compound & space group & case & expt. & theory & result \\
\hline
tetragonal AlFe$_{2}$B$_{2}$ & I4$_{1}$/amd & - & - & DFT-r2SCAN & density 5.88 g/cm^3; decomposition energy (negative if stable) 9 meV/atom; atomisation energy per atom 5.37 eV per atom; DOS at the Fermi level 0.16 per eV per atom \\
Ta7BiP & Pmmn & - & - & r2SCAN+rVV10 & density 14.69 g/cm^3; decomposition energy (negative if stable) 74 meV/atom; atomisation energy per atom 7.40 eV per atom; DOS at the Fermi level 0.62 per eV per atom \\
triclinic Ni$_{4}$GdBa$_{3}$Cs$_{23}$F$_{48}$ & P1 & - & - & r2SCAN+U & density 4.41 g/cm^3; decomposition energy (negative if stable) 39 meV/atom \\
tetragonal Bi$_{3}$Pd$_{3}$Y & P4/nmm & - & - & r2SCAN+rVV10 & density 10.59 g/cm^3; decomposition energy (negative if stable) 244 meV/atom; atomisation energy per atom 4.00 eV per atom; DOS at the Fermi level 0.46 per eV per atom \\
monoclinic Rh$_{3}$ScO$_{6}$ & C2/m & - & - & DFT-r2SCAN & density 6.54 g/cm^3; decomposition energy (negative if stable) 89 meV/atom; atomisation energy per atom 5.29 eV per atom \\
monoclinic TaYSrBaO$_{6}$ & P2$_{1}$ & - & - & DFT-r2SCAN & density 6.71 g/cm^3; decomposition energy (negative if stable) 11 meV/atom; atomisation energy per atom 6.76 eV per atom \\
rhombohedral PtRh$_{2}$La$_{3}$ & R$\bar{3}$ & - & - & DFT-r2SCAN & density 8.90 g/cm^3; decomposition energy (negative if stable) 6 meV/atom; atomisation energy per atom 5.69 eV per atom; DOS at the Fermi level 0.68 per eV per atom \\
tetragonal ZrMn$_{2}$S$_{4}$ & P4$_{1}$22 & - & - & r2SCAN+rVV10 & density 3.78 g/cm^3; atomisation energy per atom 4.99 eV per atom \\
Ta2CuB2 & P4/mbm & - & - & DFT-r2SCAN & density 13.14 g/cm^3; decomposition energy (negative if stable) 159 meV/atom; atomisation energy per atom 6.99 eV per atom; DOS at the Fermi level 0.24 per eV per atom \\
tetragonal Mg$_{2}$La$_{2}$Te$_{5}$ & P4$_{2}$/nmc & - & - & r2SCAN+rVV10 & density 5.13 g/cm^3; decomposition energy (negative if stable) 33 meV/atom; atomisation energy per atom 4.21 eV per atom \\
GeWTe3 & P-1 & - & - & r2SCAN+rVV10 & density 7.77 g/cm^3; decomposition energy (negative if stable) 18 meV/atom; atomisation energy per atom 4.07 eV per atom; DOS at the Fermi level 0.10 per eV per atom \\
tetragonal BeCdO$_{2}$ & P4$_{1}$2$_{1}$2 & - & - & DFT-r2SCAN & density 5.97 g/cm^3; decomposition energy (negative if stable) 114 meV/atom; atomisation energy per atom 4.64 eV per atom \\
triclinic Na$_{2}$MoO$_{5}$ & P1 & spin polarization neglected & - & r2SCAN+rVV10 & density 3.68 g/cm^3; atomisation energy per atom 4.62 eV per atom \\
triclinic GeW$_{2}$O$_{7}$ & P$\bar{1}$ & - & - & DFT-r2SCAN & density 6.88 g/cm^3; decomposition energy (negative if stable) 53 meV/atom; atomisation energy per atom 6.06 eV per atom; DOS at the Fermi level 0.10 per eV per atom \\
tetragonal Pt$_{2}$Ni$_{2}$Fe & P4/m & - & - & DFT-r2SCAN & density 14.43 g/cm^3; decomposition energy (negative if stable) 45 meV/atom; atomisation energy per atom 5.27 eV per atom; DOS at the Fermi level 0.93 per eV per atom \\
orthorhombic Bi$_{2}$Ag$_{3}$Cs$_{3}$ & Cmcm & - & - & DFT-r2SCAN & density 5.90 g/cm^3; atomisation energy per atom 2.22 eV per atom \\
monoclinic V$_{2}$ZrO$_{5}$ & Cc & - & - & r2SCAN+U & density 4.99 g/cm^3; decomposition energy (negative if stable) 70 meV/atom \\
WTc4 & I4/m & - & - & DFT-r2SCAN & density 13.05 g/cm^3; decomposition energy (negative if stable) 118 meV/atom; atomisation energy per atom 6.48 eV per atom; DOS at the Fermi level 0.92 per eV per atom \\
tetragonal Mn$_{2}$VO$_{9}$P$_{2}$ & I4cm & - & - & r2SCAN+U+rVV10 & density 3.21 g/cm^3; decomposition energy (negative if stable) 51 meV/atom \\
LiSrCuO2 & C2/c & - & - & DFT-r2SCAN & density 4.68 g/cm^3; decomposition energy (negative if stable) 85 meV/atom; atomisation energy per atom 4.49 eV per atom \\
monoclinic Ga$_{3}$Br$_{5}$ & C2/m & - & - & r2SCAN+rVV10 & density 3.95 g/cm^3; decomposition energy (negative if stable) 76 meV/atom; atomisation energy per atom 2.77 eV per atom \\
orthorhombic Cu$_{8}$O$_{11}$ & Fdd2 & - & - & DFT-r2SCAN & density 6.02 g/cm^3; decomposition energy (negative if stable) 24 meV/atom; atomisation energy per atom 3.92 eV per atom; DOS at the Fermi level 0.27 per eV per atom \\
Gd3Ga5O12 & P-3m1 & - & Gd3Ga5O12 (Ia-3d): density 7.1 g/cm³ & DFT-r2SCAN & density 6.94 g/cm^3; decomposition energy (negative if stable) 174 meV/atom; atomisation energy per atom 5.61 eV per atom \\
cubic AlF$_{3}$ & I4$_{1}$32 & - & AlF3 (R-3c): cohesive energy 5.35 eV per atom (heats of formation); AlF3 (trigonal, R-3c): density 3.1 g/cm³ & DFT-r2SCAN & density 2.25 g/cm^3; decomposition energy (negative if stable) 138 meV/atom; atomisation energy per atom 5.29 eV per atom \\
trigonal NbN$_{2}$ & P$\bar{3}$m1 & - & - & DFT-r2SCAN & density 6.24 g/cm^3; decomposition energy (negative if stable) 327 meV/atom; atomisation energy per atom 5.97 eV per atom; DOS at the Fermi level 0.05 per eV per atom \\
monoclinic Sc$_{3}$BiTe$_{6}$ & Pm & - & - & r2SCAN+rVV10 & density 5.78 g/cm^3; decomposition energy (negative if stable) 14 meV/atom; atomisation energy per atom 4.16 eV per atom \\
Ba2ZnTeO6 & Fm-3m & - & - & r2SCAN+rVV10 & density 7.00 g/cm^3; decomposition energy (negative if stable) -59 meV/atom; atomisation energy per atom 4.87 eV per atom \\
Al3O4 & C2/c & - & - & DFT-r2SCAN & density 3.67 g/cm^3; decomposition energy (negative if stable) 63 meV/atom; atomisation energy per atom 6.25 eV per atom; DOS at the Fermi level 0.03 per eV per atom \\
orthorhombic Al$_{2}$Ni$_{2}$O$_{5}$ & Pmma & - & - & r2SCAN+U+rVV10 & density 5.03 g/cm^3; decomposition energy (negative if stable) 36 meV/atom \\
Tm$_{2}$CuO$_{4}$ & I4/mmm & - & - & r2SCAN+U & density 9.42 g/cm^3; decomposition energy (negative if stable) 60 meV/atom \\
ScNi2Al & Pnma & - & - & DFT-r2SCAN & density 5.43 g/cm^3; decomposition energy (negative if stable) 118 meV/atom; atomisation energy per atom 4.72 eV per atom; DOS at the Fermi level 0.71 per eV per atom \\
trigonal TaTi$_{2}$C$_{2}$ & P$\bar{3}$m1 & - & - & DFT-PBEsol & density 8.25 g/cm^3; decomposition energy (negative if stable) 58 meV/atom; DOS at the Fermi level 0.69 per eV per atom \\